formula & symmetry & system & lab value & method & remark & result \\
\hline
ZnSiN2 & R3m & +1.5% biaxial strain in the (0001) plane, other dimensions held & - & PBE+D3(BJ) & - & directionally averaged hole effective mass (harmonic mean) 0.519 mₑ; energy relative to the unstrained structure 6.171 meV per atom; mean in-plane stress (negative in compression) 6.176 GPa \\
alpha-B & R-3m & - & B (β-rhombohedral, R-3m): hole mass 1.8 m_e & PBEsol & - & directionally averaged hole effective mass (harmonic mean) 0.279 mₑ \\
ZnGeN2 & R-3m & +2.4% biaxial strain in the (0001) plane, other dimensions held & - & mBJ & - & directionally averaged hole effective mass (harmonic mean) 0.734 mₑ \\
CaAl2Si2-type BaMg2As2 & - & - & - & PBE+D3(BJ) & - & directionally averaged hole effective mass (harmonic mean) 0.267 mₑ \\
TiSi3C4 & P-4m2 & +1% biaxial strain in the (001) plane & - & PBE & - & directionally averaged hole effective mass (harmonic mean) 0.676 mₑ; energy relative to the unstrained structure 2.280 meV per atom; mean in-plane stress (negative in compression) 3.443 GPa \\
ordered Ga0.25Al0.75N & I-42m & - & - & GLLB-SC & doubtful & directionally averaged hole effective mass (harmonic mean) 0.684 mₑ \\
K2PdBr4 & P4/mmm & +3% uniaxial strain along [001], other dimensions held & - & r2SCAN & doubtful & directionally averaged hole effective mass (harmonic mean) 3.845 mₑ \\
HfPtSi & F-43m & +1.2% biaxial strain in the (001) plane & - & vdW-DF-C09 & - & directionally averaged hole effective mass (harmonic mean) 0.428 mₑ; energy relative to the unstrained structure 3.730 meV per atom; mean in-plane stress (negative in compression) 2.678 GPa \\
zinc-blende GaP & F-43m & - & hole mass 0.5 m_e (298 K) & PBE & - & directionally averaged hole effective mass (harmonic mean) 0.214 mₑ \\
hexagonal Li3Sb & P63/mmc & - & - & PBEsol & - & directionally averaged hole effective mass (harmonic mean) 0.439 mₑ; isotropic shear modulus μ (Hill approximation) 25.05 GPa; Hill-averaged Young's modulus 58.71 GPa; C11 77.00 GPa; C12 16.11 GPa; C13 1.68 GPa \\
ceria (CeO2) & Fm-3m & at 2.5 GPa & - & LDA & - & directionally averaged hole effective mass (harmonic mean) 1.290 mₑ \\
ZnTe & - & -2.4% biaxial strain in the (001) plane & unstrained ZnTe (zincblende, F-43m): hole mass 0.65 m_e (300 K) & revPBE+D3(BJ) & - & directionally averaged hole effective mass (harmonic mean) 0.202 mₑ; energy relative to the unstrained structure 6.402 meV per atom; mean in-plane stress (negative in compression) -1.589 GPa \\
cubic CdS & F-43m & at 2 GPa & CdS (phase not stated) at ambient pressure: hole mass 0.8 m_e (weighted average) & PBE & - & directionally averaged hole effective mass (harmonic mean) 0.295 mₑ \\
BaBe2N2 & I4/mcm & on the lattice of SrBe2N2 & - & LAK & - & directionally averaged hole effective mass (harmonic mean) 1.347 mₑ \\
NaO3Br & R3m & - & - & PBE & - & directionally averaged hole effective mass (harmonic mean) 1.021 mₑ \\
GaAl2P2As & I-4m2 & - & - & PBEsol & - & directionally averaged hole effective mass (harmonic mean) 0.257 mₑ; isotropic shear modulus μ (Hill approximation) 45.39 GPa; Hill-averaged Young's modulus 114.7 GPa; C11 150.8 GPa; C12 31.80 GPa \\